Simulation summary

## Ir2P2TeS [P21, monoclinic]
r2SCAN results
formation enthalpy: -0.64 eV per atom

## copper zinc germanide (CuZnGe) [F-43m, cubic]
rev-vdW-DF2 results
formation enthalpy: 0.03 eV per atom

## barium palladium oxide (Ba2PdO4) [Cmmm, orthorhombic]
r2SCAN+D3(BJ) results
formation enthalpy: -1.82 eV per atom

## MoWTi2Si2Ge6 [C2]
PBEsol results
formation enthalpy: -0.34 eV per atom